Computed values

Task: estimate the harmonic transition-state theory on RPBE//rev-vdW-DF2 result for the reaction Al(CH3)2Cl* → Al(CH3)Cl* + CH3* on Al-terminated θ-CuAl2(001) precovered with 6.8 CH3 per nm² (1.46 nm² cell) (remark: the surface itself rearranges; the layer rearranges into a higher form than its reference, and a lower one may exist; may be too fast, as any rise to the separated fragments isn't counted; the reactant is unbound in this method, so this means little).
Answer: log₁₀ of the forward rate constant kf (s⁻¹) at 200 °C -17.3, log₁₀ of the forward rate constant kf (s⁻¹) at 300 °C -12.5 and log₁₀ of the forward rate constant kf (s⁻¹) at 400 °C -9.2

Task: estimate the r²SCAN ΔSCF on r²SCAN+rVV10 geometries result for an O atom (in CHO2; bonded to C; accepting an H bond from O) of reacted HCOOH (split into CHO2 (on Si) and H (on O)) on dehydrated a-SiO2 surface carrying free OH groups (1.4 per nm²) alongside strained, exposed Si atoms (adsorption density 0.69 nm⁻²) (remark: not checked against measurements; one small patch, and a learned potential made the glass; the surface is metastable, as it has a lower form; other products may be lower).
Answer: EB(O 1s) − EB(O 1s, O bonded to C in HCOOH gas) -0.09 eV, O 1s BE shift, initial-state part (reference: O bonded to C in gas-phase HCOOH) 1.01 eV and core-hole screening part of the O 1s CLS relative to O bonded to C in an isolated HCOOH molecule -1.10 eV

Task: estimate the r²SCAN+rVV10 result for BH3/Si(100)-(2×1)-Cl (one Cl bonded to each dimer atom) (coverage 0.85 per nm², reacted: its B on 2 Si, inserted into a surface bond, and in the surface 1 Si-Si bond opened) (remark: not checked against measurements; counts from the monomer, though the vapour can be largely dimers; other products may be lower).
Answer: energy of reactive adsorption from the gas phase, negative for exothermic adsorption -0.53 eV

Q: What does r2SCAN give for H trapped at a vacancy of Al in Ni3Al (space group Pm-3m) (H next to 5 Ni, one Ni atom moved from its own site to a site of Al, including the vacancy's formation, H taken from H2 gas, removed Al referred to the pure element) (remark: not checked against measurements; run without spin, though r2SCAN would give the crystal moments; run without spin, though it lies lower with spin)?
A: The solution energy without ZPE correction is 3.23 eV and the dissolution energy including zero-point vibrational energy is 3.25 eV.

Task: estimate the HSE06 on r²SCAN geometries result for an O atom (bonded to 3 In; to 3 In and 1 Zn without the defect; 3.04 Å from the defect) at interstitial H (charge -1; as a hydroxyl; nearest metals In at 2.6 Å, In at 2.6 Å, In at 3.2 Å, Ga at 3.3 Å and Zn at 3.7 Å) in amorphous In-Ga-Zn-O (In:Ga:Zn = 3:1:1) (remark: such values missed their lab check; a learned potential made the glass; metals trap two of the electrons, and in HSE06 such forms are almost never as stable as charge +1).
Answer: C_Q (e²qQ/h) of ¹⁷O 4.77 MHz

Task: estimate the CCSD(T)//ωB97X-D3(BJ) result for the gas-phase dissociation Et2S → CH3CHSCH2CH3 + H (parent molecule: diethyl sulfide) (remark: not checked against measurements).
Answer: bond strength (BDE, 0 K) 3.91 eV

Task: estimate the r²SCAN+rVV10 on rescaled rev-vdW-DF2 geometries result for N substituting for one Ir atom in the first layer of the Ir(111) surface (off-site relaxation of N) (remark: the same calculation in rev-vdW-DF2 missed its lab check on pure metals; metastable, as the impurity lies lower away from the site).
Answer: N-on-Ir defect formation energy E_f (chemical potentials: gas-phase NH3 − 3/2 H2 for N, elemental solid for Ir) 2.52 eV and solute segregation energy (zero at the corresponding site 4.4 Å deep, negative where this site is more stable) -2.19 eV

Q: What does r²SCAN+rVV10 give for the etch step *Hf + *OH + HF(g) → *Hf-F + H2O(g) (HF turning OH into H2O; once the site has reacted with 1 HF) on bare monoclinic HfO2(001) (1.06 nm² cell) (remark: not checked against measurements; a better way to the gas may need less; the surface is metastable, as it has a lower form)?
A: The desorption energy (E_des) of the gas-phase product is 1.93 eV.

Q: What does HISS give for oxygen vacancy near the a-SiO2/a-InGaZnO4 interface (model 2) (6.6 Å into the amorphous InGaZnO4 from interface 1, total charge +2, reaction: H in the O vacancy + H on a nearby anion → the vacancy + H2) (remark: one path at one site in one model; the reactants have a lower arrangement; not checked against measurements)?
A: The activation energy of the forward reaction is 1.62 eV.

Task: estimate the optB88-vdW//rev-vdW-DF2 result for the surface reaction PtF4* → PtF3* + F* on the Si-terminated PtSi(011) surface (axes b < a < c) (remark: this method puts whole depositions too far uphill).
Answer: ΔE_rxn (species adsorbed separately) -1.54 eV

Task: estimate the HSE06 on r²SCAN+rVV10 geometries result for Mg-doped polar orthorhombic Hf0.5Zr0.5O2 (Pca2₁) with Mg on 3.12% of cation sites and charge-compensating vacancies on 1.56% of O sites (on a (001) polar-phase template at -3% epitaxial strain, in its own energetically favored orientation, one Zr16Hf15MgO63 quasirandom configuration) (remark: not checked against measurements).
Answer: energy above the polar Pca2_1 film -63.6 meV per formula unit

Task: estimate the transition-state theory on optB88-vdW//r²SCAN+rVV10 result for bis(ethylbenzene)molybdenum adsorbed on a full inhibitor layer of butylphosphonic acid (bound by BuPO3H2 → PC4H10O3* + ½ H2; 5.9 per nm²) on bare Mo(110) (1.54 nm² cell, gas at 10 Pa) (remark: not checked against measurements; with estimated vibrations).
Answer: base-10 logarithm of the equilibrium fractional coverage of the intact adsorbate at 250 °C, without reactions -8.7